DFT results

Compound	Symmetry	System	expt.	Functional	Remark	Result
chalcopyrite CuAlSe2	I-42d	-	-	SevenNet-0 (machine-learned potential)	-	enthalpy of formation -0.65 eV/atom
NbMo$_{5}$Pt$_{2}$	P$\bar{4}$m2	-	-	HSE06 hybrid DFT	-	near-Fermi-level density of states (DOS, window half-width ≈ 0.2 eV) 0.779 states/eV per atom
NaAuSe	F-43m	-	-	PET-OMAD-S+D3(BJ) (machine-learned potential)	-	polycrystalline longitudinal sound velocity 3.246 km/s; speed of sound (shear waves, polycrystal) 1.592 km/s; Debye temperature from elastic constants 194.6 K
Ca$_{2}$Ag$_{2}$Al	Immm	-	-	r2SCAN meta-GGA	-	enthalpy of formation -0.34 eV/atom
HfZrMoN$_{2}$	R3m	-	-	r²SCAN+SOC	-	near-Fermi-level density of states (DOS, window half-width ≈ 0.2 eV) 0.430 states/eV per atom
InGa$_{3}$Te$_{3}$Se	P3m1	+1.5% equibiaxial strain in (0001), other strain components zero	-	DSH	-	calculated lowest direct bandgap 1.289 eV
Cu$_{2}$Bi$_{2}$O$_{2}$SSe	P4mm	uniaxially strained by +2.4% along [001], zero transverse strain	-	r²SCAN+D3(BJ)	-	E$_{strain}$ 3.250 meV per atom; σ (uniaxial, tension positive) 2.595 GPa
Si$_{3}$Ge$_{2}$Sn	P3m1	-1.6% [0001] uniaxial strain	-	GFN1-xTB (tight binding)	-	average volume per atom 23.9 A^3/atom
Cu$_{2}$HgTiS$_{4}$	I$\bar{4}$2m	-	-	PET-OMAD-S (machine-learned potential)	-	enthalpy of formation -0.62 eV/atom
W$_{4}$Se$_{5}$STe$_{2}$	P1	-	-	SevenNet-0+D3(BJ) (machine-learned potential)	-	average volume per atom 21.1 A^3/atom
Fr$_{2}$CaCl$_{4}$	I4/mmm	-	-	r2SCAN meta-GGA	-	D$_{calc}$ 4.036 g/cm³; ⟨d$_{NN}$⟩ 2.955 angstrom; lattice parameter along the a axis 5.409 angstrom; c 17.66 angstrom; mean distance between the calcium site and the 6 closest atoms 2.713 angstrom
Ga$_{2}$SeS$_{2}$	Cm	-	-	HSE06 hybrid DFT	-	enthalpy of formation -0.76 eV/atom
AgRh$_{4}$Ti$_{5}$	P4/mmm	-	-	DFT (PBEsol)	-	frequency of the lowest Γ-point optical mode (negative values denote imaginary frequencies) 46.32 1/cm
Hf$_{2}$SnS$_{3}$Se$_{3}$	P3m1	-	-	optB88-vdW	doubtful: the gap is so narrow that the bands may be inverted	CBM effective mass 0.49 m_0
TiZrTaSe6	P3m1	+1.5% biaxial strain in the (0001) plane	-	HSE12	-	near-Fermi-level density of states (DOS, window half-width ≈ 0.2 eV) 0.282 states/eV per atom
CaCuO$_{2}$	C2/m	keeping the CaAuO$_{2}$ lattice	unstrained CaCuO2 (P4/mmm): band gap = 1.5 eV	HSEsol	-	calculated band gap 1.18 eV
Ru$_{2}$CuAl$_{3}$	P3m1	-	-	HSE06 hybrid DFT	-	average volume per atom 14.0 A^3/atom
Cu2GeS2Se	Imm2	+0.5% biaxial strain in the (001) plane	-	HISS	doubtful	calculated band gap 1.22 eV
Mg2Cd2SeS3	P1	-	-	r2SCAN meta-GGA	-	average volume per atom 23.9 A^3/atom
MgCd$_{2}$Zn$_{3}$S$_{6}$	Pmm2	-	-	PET-OMAD-S+D3(BJ) (machine-learned potential)	-	frequency of the lowest Γ-point optical mode (negative values denote imaginary frequencies) 38.98 1/cm; direction-averaged lattice contribution to the thermal conductivity at 300 K 7.739 W m-1 K-1; average lattice thermal conductivity of the isotopically pure crystal at 300 K 8.077 W m-1 K-1
Ni$_{6}$HfAl	P$\bar{6}$m2	-	-	rev-vdW-DF2	-	average volume per atom 12.0 A^3/atom
Sb2SSeTe	P21/m	+1% (010) biaxial strain	-	HSEsol	-	calculated band gap 0.48 eV
Nb4CuSn	I422	-	-	HSE06 hybrid DFT	-	enthalpy of formation 0.05 eV/atom
Al2RuPd	Fm-3m	-	-	optB88-vdW	-	frequency of the lowest Γ-point optical mode (negative values denote imaginary frequencies) 170.5 1/cm